DFT results

compound, space group, theory, remark, result
Ca₂CuZn, "Amm2, no. 38", r²SCAN, -, G-modulus 15.9 GPa; E 41.7 GPa; Poisson coefficient 0.31; calculated density 3.48 g cm⁻³; bulk modulus (K) 36.4 GPa; universal anisotropy index A^U 0.58
MnPd₇, "Cmmm, no. 65", r²SCAN, -, principal EFG component Vzz at the Mn site 0.46 ×10²¹ V/m²; (Vxx − Vyy)/Vzz at the Mn site 0.92; Mn quadrupolar coupling magnitude 3.71 MHz; highest Mn NQR frequency 0.994 MHz
MgPt₆Sc, "P4/mmm, no. 123", r²SCAN, -, ε2^inter(0.5 eV) 40; ε2^inter(0.75 eV) 38; ε2^inter(1 eV) 32; ε2^inter(1.25 eV) 28; ε2^inter(1.5 eV) 26; ε2^inter(2 eV) 21
Ba₂HfS₄, "P2₁/m, no. 11", r2SCAN+rVV10, -, average volume of barium atoms by Bader partitioning 27.5 Å3; average volume of hafnium atoms by Bader partitioning 14.3 Å3; average volume of sulfur atoms by Bader partitioning 34.7 Å3
CsBe2Br5, C2, r2SCAN+rVV10, -, electron occupation of the 5p subshell per cesium atom 6.0; band center ε_5p − E_VBM of occupied Cs states -6.34 eV; electron occupation of the 4p subshell per bromine atom 5.3; band center ε_4p − E_VBM of occupied Br states -1.43 eV
CdO₆PbSe₂, "R3̄, no. 148", r²SCAN, -, mean Bader effective charge QB of Pb 1.55 e; mean Bader effective charge QB of Cd 1.36 e; mean Bader effective charge QB of Se 1.98 e; mean Bader effective charge QB of O -1.15 e
AsBiCa₄N, "Cmcm, no. 63", r2SCAN+rVV10, -, reflectivity for light of wavelength 450 nm 24 %; reflectivity for light of wavelength 550 nm 15 %; reflectivity for light of wavelength 633 nm 8 %; reflectivity for light of wavelength 650 nm 7 %
Al₂CrPt₉, "P4/mmm, no. 123", r²SCAN, -, electron occupation of the 3d subshell per chromium atom 4.9; occupied Cr 3d band center relative to the Fermi level -1.98 eV; electron occupation of the 5d subshell per platinum atom 8.9; occupied Pt 5d band center relative to the Fermi level -3.67 eV; electron occupation of the 3p subshell per aluminum atom 2.1; occupied Al 3p band center relative to the Fermi level -5.12 eV
Cu₃NaO₁₂Ru₄, "Im3̄, no. 204", r2SCAN+U, -, plasma energy ħω_p 2.68 eV; rms electron group velocity at EF 3.35 ×10⁵ m/s; resistivity–mean free path product (ρλ) 23.8 ×10⁻¹⁶ Ω m²; charge-current spin polarization Pj -100 %
CaMg2, P63/mmc, r²SCAN, -, ε2^inter(0.5 eV) 89; ε2^inter(0.75 eV) 63; ε2^inter(1 eV) 44; ε2^inter(1.25 eV) 23; ε2^inter(1.5 eV) 12; ε2^inter(2 eV) 4.7
BiC₃N₃H₆S₆, "P1̄, no. 2", r2SCAN shifted to the HSE06 gap+SOC, -, long-wavelength limit of the optical refractive index n∞ 2.32; optical permittivity ε_opt 5.37; real part of the complex refractive index at 589 nm 2.53; static electronic birefringence 0.324; refractive-index anisotropy at 589 nm 0.407; Abbe value 6.5
Y3Zn2Si4, C2/m, r²SCAN, "metallic, and in good metals electrons carry most of the heat", B/G 1.34; vl 6.28 km/s; transverse sound velocity 3.84 km/s; average elastic wave velocity vm 4.24 km/s; ΘD 472 K; lower limit of lattice thermal conductivity 1.1 W/(m·K)
BaF₆Ru, "R3̄m, no. 166", r²SCAN, -, separation of the two highest valence bands in the VBM spin channel 0.72 eV
Co₃K₈O₈, "C2/m, no. 12", r2SCAN+U, -, calculated lowest direct bandgap 2.56 eV
Ta₃W₅, "P4/mmm, no. 123", r²SCAN, -, reflectivity for light of wavelength 450 nm 52 %; reflectivity for light of wavelength 550 nm 54 %; reflectivity for light of wavelength 633 nm 57 %; reflectivity for light of wavelength 650 nm 57 %
Ba₂BiFeSe₅, "Pnma, no. 62", r2SCAN+rVV10, -, E above hull 0.0 meV/atom; cohesion energy 4.18 eV atom⁻¹; calculated density 5.83 g cm⁻³; formation energy with SOC -1.327 eV atom⁻¹